Calculated properties

At the HSE06-D3(BJ)//r2SCAN+rVV10 level, the reaction O-H* + Hf(NMe2)4 → O-Hf(NMe2)3* + HNMe2 (Hf(NMe2)4 = tetrakis(dimethylamido)hafnium) at a full inhibitor layer of benzoic acid (bound by PhCOOH + OH* → C7H5O2* + H2O; 5.0 per nm²), less one molecule per cell, on amorphous HfO2 surface with an OH density of 6.7 nm⁻² (surface cell area 1.19 nm²) (remark: not checked against measurements; a surface atom is drawn up, over an unknown barrier; includes a rearrangement of the surface; one patch of a glass that a learned potential made; other bonds change too; the inhibitors move aside, over an unknown barrier) shows a reaction energy (from the separated reactants to the separated products) of 0.69 eV.
At the transition-state theory on optB88-vdW//r2SCAN+rVV10 level, the reaction O-H* + HfCl4 → O-HfCl3* + HCl at a full inhibitor layer of (dimethylamino)dimethyl(octyl)silane (bound by SiMe2(nOct)(NMe2) + H* → SiC10H23* + C2H7N; 2.8 per nm²), less one molecule per cell, on amorphous SiO2 with 4.1 OH per nm² (1.45 nm² cell, gas at 10 Pa) (remark: not checked against measurements; an unconfirmed saddle; one patch of a glass that a learned potential made; the reference layer relaxed to a lower form; the slab has a lower form; with estimated vibrations) shows a Arrhenius activation energy of the reaction from the adsorbed state (250 °C) of 0.79 eV, a log10 of the rate constant of the reaction from the adsorbed state in s⁻¹ (250 °C) of 5.5, a log10 of the reverse rate constant in s⁻¹ (250 °C) of 12.1 and a log10 of the reaction probability per collision (250 °C) of -2.8.